{"compound": "tetragonal Ta4W3C4", "space_group": "No. 139", "method": "DFT (PBE)", "formation energy [eV atom⁻¹]": -0.42}
{"compound": "orthorhombic NaCoO2", "space_group": "No. 33", "method": "r²SCAN+U", "formation energy [eV atom⁻¹]": -1.41}
{"compound": "HoBiSe", "space_group": "P4/nmm", "method": "DFT (r2SCAN)", "formation energy [eV atom⁻¹]": -1.35}
{"compound": "tetragonal Mg4Ni2Be", "space_group": "No. 139", "method": "r²SCAN+rVV10", "formation energy [eV atom⁻¹]": 0.09}
{"compound": "monoclinic KBPO4F", "space_group": "No. 9", "method": "DFT (r2SCAN)", "formation energy [eV atom⁻¹]": -2.66}
{"compound": "trigonal Cr4FeBe7", "space_group": "No. 164", "method": "DFT (r2SCAN)", "formation energy [eV atom⁻¹]": -0.12}
{"compound": "orthorhombic Mn2NiSi6", "space_group": "No. 47", "method": "DFT (r2SCAN)", "formation energy [eV atom⁻¹]": -0.22}
{"compound": "tetragonal Mg3Ti4Nb2N9", "space_group": "No. 88", "method": "DFT (r2SCAN)", "formation energy [eV atom⁻¹]": -1.55}
{"compound": "orthorhombic NaFeS2", "space_group": "No. 23", "method": "DFT (r2SCAN)", "formation energy [eV atom⁻¹]": -0.88}
{"compound": "ThCr2Si2-type GdIr2Si2", "method": "DFT (r2SCAN)", "formation energy [eV atom⁻¹]": -1.15}
{"compound": "orthorhombic BiHgO2I", "space_group": "No. 62", "method": "r²SCAN+rVV10", "formation energy [eV atom⁻¹]": -0.85}
{"compound": "trigonal ZrTiCl", "space_group": "No. 164", "method": "vdW-DF-cx", "formation energy [eV atom⁻¹]": -0.81}
{"compound": "RbAlF4", "space_group": "Cmcm", "method": "DFT (r2SCAN)", "formation energy [eV atom⁻¹]": -3.63}
{"compound": "monoclinic (ClO2)RuF6", "space_group": "No. 13", "method": "r²SCAN+rVV10", "formation energy [eV atom⁻¹]": -1.34}
{"compound": "monoclinic SbAs3Se6", "space_group": "No. 4", "method": "DFT (r2SCAN)", "formation energy [eV atom⁻¹]": -0.17}
{"compound": "chalcopyrite BeSiAs2", "method": "hybrid DFT (HSE06)", "formation energy [eV atom⁻¹]": -0.29}
{"compound": "rhombohedral Na2MgGaF6", "space_group": "No. 148", "method": "r²SCAN+U", "formation energy [eV atom⁻¹]": -2.95}
{"compound": "orthorhombic Ir3Pd2Si3", "space_group": "No. 55", "method": "DFT (PBE)", "formation energy [eV atom⁻¹]": -0.49}
{"compound": "CsLuO2", "space_group": "P63/mmc", "method": "DFT (r2SCAN)", "formation energy [eV atom⁻¹]": -2.86}
{"compound": "tetragonal TlCuBr4", "space_group": "No. 83", "method": "DFT (r2SCAN)", "formation energy [eV atom⁻¹]": -0.44}
{"compound": "hexagonal CaRu3Ge2", "space_group": "No. 191", "method": "DFT (r2SCAN)", "formation energy [eV atom⁻¹]": -0.27}
{"compound": "orthorhombic K2PdP2", "space_group": "No. 63", "method": "r²SCAN+rVV10", "formation energy [eV atom⁻¹]": -0.62}
{"compound": "LaO(OH)", "space_group": "P63mc", "method": "r²SCAN+D4", "formation energy [eV atom⁻¹]": -2.70}
{"compound": "orthorhombic ScBeSi3", "space_group": "No. 65", "method": "DFT (PBE)", "formation energy [eV atom⁻¹]": -0.20}